Calculated properties

The (301) surface of Hf2TcB2 (space group P4/mbm) was studied in r2SCAN meta-GGA, where its surface formation energy equals 3.2 J m-2.

Within r²SCAN's bands fitted to HSE06's (with spin-orbit coupling), Sn2TeS (space group Pmn21) (temperature: 900, bands: hse06, carriers: holes, doping: 19) is found to have a band-gap energy of the bands employed, from HSE06 with spin-orbit coupling (SOC) of 0.80 eV.

Within r²SCANh, delafossite LuAgO2 is found to have a V/N of 16 Å³/atom.

Within HSE06 hybrid DFT, TiSi39C40 (space group Pmm2) is found to have a ρ of 3.26 g/cm3 and an energy relative to competing phases of 31 meV/atom.

Within r²SCAN+U, monazite-type praseodymium vanadate is found to have a shear modulus G of 46 GPa and a Young's modulus of elasticity of 121 GPa.

AgOCN (space group P21/m) was studied in HSE06 hybrid DFT, where its calculated VBM–CBM gap equals 4.4 eV.

Ba7Bi8O24 (space group Pm-3m) was studied in r2SCAN meta-GGA, where its ρ equals 7.75 g/cm3, its energy relative to competing phases equals 11 meV/atom, its atomisation energy per atom equals 4.45 eV per atom and its N(EF) equals 0.12 per eV per atom.

SrTa2Si4O14 (space group Cm) was studied in r2SCAN meta-GGA, where its shear modulus G equals 58 GPa and its Young's modulus of elasticity equals 146 GPa.

Within r²SCAN+rVV10, Na5(IO3)4F·2H2O (space group I4) is found to have a bulk elastic modulus of 19 GPa.

Within r²SCAN with the gap of HSE06, with independent particles, Ba9Pb16Zr6Ti2O25Se2S14 (space group Fmm2) (gap: HSE06, wavelength: 365, period: 100, width: 30, height: 150) is found to have a thin-film refractive index (n) at λ = 365 nm of 3.58 and an imaginary refractive index k of the film at 365 nm of 2.38.

Within HSE06+D3, Li2HgGeTe4 (space group I-42m) is found to have an E_form of -0.5 eV per atom.

Within r2SCAN meta-GGA, Mg7B10O2 (space group R-3m) is found to have a V/N of 10 Å³/atom.

Within HSE06 hybrid DFT, Cu2HgSiTeS3 (space group Cm) is found to have a calculated direct band gap of 1.25 eV.

BaLa4Si3O13 (space group P-6) was studied in HSE06 hybrid DFT, where its largest eigenvalue of the HSE06 κl tensor at 300 K equals 1.84 W m-1 K-1.

Within r²SCAN+rVV10, SnAs2S2 (space group R-3m) is found to have an E_form of -0.3 eV per atom.

Within r²SCAN+rVV10, Pd4Cu3H3 (space group I4mm) is found to have an E_form of -0.1 eV per atom.